First-principles data

Crystal, Symmetry, Case, Method, Remark, Result, observed
MnIr3Al2, P-3m1, at 20 GPa, DFT-r2SCAN, -, density of electronic states g(E) within roughly 0.2 eV on either side of the Fermi level 0.319 states/eV per atom; spin polarization near the Fermi level 71.69 %; highest spin moment of any atom 3.533 μ_B, -
Sc3TiPd12, "P-3m1, #164", -, DFT-HSE06, -, formation energy -0.96 eV per atom, -
Sr2SeI2, P-3m1, on the lattice of Sr2TeI2, DD-r2SCANH, doubtful: the result may have an error that comes from the set-up or the analysis, onset energy of strong light absorption (abs. coeff. 10/μm) 5.437 eV; power reflection coefficient at 589 nm 9.461 %; refractive index n (λ = 589 nm) 1.889; refractive index n (λ = 193 nm) 2.317; imaginary refractive index (193 nm) 0.676, -
ordered In0.5Sc0.5N, "P-3m1, #164", ordered P-3m1 structure with 25% unlike-atom pairs, HSE12s, -, theoretical band gap 1.78 eV, -
Sb2STe2, P2/m, -, HLE17, -, onset energy of strong light absorption (abs. coeff. 10/μm) 1.107 eV; power reflection coefficient at 589 nm 60.97 %; refractive index n (λ = 589 nm) 5.179; imaginary refractive index (589 nm) 3.859; refractive index n (λ = 193 nm) 1.146; imaginary refractive index (193 nm) 1.414, -
GeSi5, C222, -, GFN1-xTB (tight binding), doubtful: the gap is so narrow that the bands may be inverted, CBM effective mass 0.34 mₑ, -
C5N4, "R3c, #161", "biaxial ε_∥ = +1%, (11-20) plane", HSE06+BSE, -, median optical transition energy E_med 10.52 eV, -
BaSrAg2AsSb, Imm2, -, DFT (LDA), -, density of electronic states g(E) within roughly 0.4 eV on either side of the Fermi level 0.095 states/eV per atom, -
AgHgPS4, "I-4, #82", -, BEEF-vdW, -, V/N 25.9 Å³ per atom, -
AgCu4PtSn2, "Pmm2, #25", -, DFT-PBEsol, -, formation energy -0.10 eV per atom, -
LaAuO2, "Pnnm, #58", "biaxial ε_∥ = +1%, (010) plane", optB88-vdW, -, strain-induced change in total energy 1.812 meV/atom; ⟨σ_∥⟩ (tension positive) 1.610 GPa, -
CuCoC4N4Se4, "I-4, #82", -, DFT-HSE06, -, total magnetic moment per atom 0.29 μB/atom, -
SnSeTe, "C2/m, #12", in the unit cell of PtSeTe, rVV10, -, density of electronic states g(E) within roughly 0.2 eV on either side of the Fermi level 0.379 states/eV per atom; arithmetic mean of the Voigt and Reuss shear moduli 17.93 GPa; modulus of elasticity (Hill average) 50.84 GPa; ν_H 0.418, -
MnFe5PtCo, "Amm2, #38", at 2.5 GPa, DFT-r2SCAN, -, total magnetic moment per atom 2.40 μB/atom, -
Ag2AlGaTe4, "I-4, #82", -, DFT-PBEsol, -, CBM effective mass 0.07 mₑ, -
SrTlO6I, "P312, #149", uniaxial [1-100] strain of -3%, DFT-PBEsol, -, "strain-induced change in total energy 4.271 meV/atom; σ (uniaxial, tension positive) -2.865 GPa", -
SnZnSi2O6, R3, on the lattice of SnZnGe2O6, r2SCAN+rVV10, -, theoretical band gap 3.23 eV, -
Pb4SSe2Te, "C2/m, #12", "biaxial ε_∥ = +0.75%, (001) plane", rev-vdW-DF2, doubtful, directionally averaged hole effective mass (harmonic mean) 0.124 mₑ, -
MnAl2TiO6, "R3, #146", "biaxial ε_∥ = +1%, (0001) plane", DFT-PBEsol, not the ground state, highest spin moment of any atom 4.057 μ_B; strain-induced change in total energy 2.699 meV/atom; ⟨σ_∥⟩ (tension positive) 4.523 GPa, -
AgAl3Bi2Se2, "P-4m2, #115", -, PET-OMat-S (machine-learned potential), -, lowest optical-branch frequency at the BZ center (negative for an imaginary mode) 34.35 1/cm, -
Ir2B3, "P63/mmc, #194", -, HSE03, -, theoretical band gap 0.00 eV, -
Fe2CoPd8, "C2/m, #12", -, DFT-PBEsol, -, crystal density 11.20 g/cm^3; average nearest-neighbour interatomic distance 2.617 angstrom; lattice constant a 13.74 angstrom; b-axis lattice constant 3.814 angstrom; lattice parameter c 5.972 angstrom; interaxial angle β in the conventional cell 104.6 deg, -
MnFeZn2, I4/mmm, at 3 GPa, PBEsol+DMFT, -, maximum PM-phase persistent d-shell moment 3.086 μ_B; largest instantaneous d-shell moment m_inst 3.313 μ_B, -
Cd3Ga3Si2SbO14, "P321, #150", -, DFT-r2SCAN, -, theoretical smallest direct gap 2.945 eV, -
C4H8Cl2N8Zn, "P21/c, #14", at 6 GPa, HSE06+D3(BJ), -, theoretical band gap 5.68 eV, -
TiVMo2N4, P3m1, -, DFT (LDA), -, density of electronic states g(E) within roughly 0.2 eV on either side of the Fermi level 0.463 states/eV per atom, -
Ga4NPAs2, P-4m2, -, DFT-r2SCAN, -, lattice constant a 3.779 angstrom; lattice parameter c 10.55 angstrom; crystal density 5.218 g/cm^3; average nearest-neighbour interatomic distance 2.270 angstrom, -
CsCl-type CsBr, -, -, DD-r2SCANH, -, theoretical band gap 7.12 eV, "band gap 7.3 eV (CsCl type, mostly low-temperature values)"
HfTaS2Se2, "C2/m, #12", "biaxial ε_∥ = -2.25%, (100) plane", rev-vdW-DF2, -, density of electronic states g(E) within roughly 0.2 eV on either side of the Fermi level 0.340 states/eV per atom; strain-induced change in total energy 12.33 meV/atom; ⟨σ_∥⟩ (tension positive) -4.056 GPa, -
alpha-Na2CO3, -, -, evGW@r2SCAN, -, theoretical smallest direct gap 7.252 eV, -
NaLaRuH6, "F-43m, #216", -, DFT-PBEsol, -, K_0 63 GPa, -
Hg4SnS3Te2, "R3m, #160", -, rev-vdW-DF2, -, theoretical band gap 0.00 eV, -